Calculations on the band of the antisymmetric N-C stretch of CH3 bonded to N (mixed with the rock of CH3 bonded to N; the lower in wavenumber of 2 such; one mode per cell) at the reacting site after the step N-H* + Hf(NMe2)4 → N-Hf(NMe2)3* + HNMe2 on (NH$_{2}$ + H)/AlN(10$\bar{1}$0) at full coverage (one NH$_{2}$ atop each surface Al, one H atop each surface N) (slab model with a cell area of 0.9 nm²) with r²SCAN+rVV10 (remark: noisy force constants; the product may have lower forms) yield a longitudinal interatomic force constant (Cartesian IFC) of the bond of 19.3 eV/Å² and a weight of the assigned motion in the band of 52 %.
With r²SCAN+rVV10, we obtain for the band of the O-H stretch of weakly hydrogen-bonded OH bonded to Ga (one mode per cell) at the reacting site before the step O-H* + O-AlMe2* → (O)2AlMe* + CH4 (earlier: AlMe3 monomer binds at O-H and loses Me as CH4) on amorphous InGaZnO4 with 6.9 OH per nm² (1.2 nm² cell) (remark: one small patch, and a learned potential made the glass; noisy force constants) a longitudinal interatomic force constant (Cartesian IFC) of the bond of 48.6 eV/Å².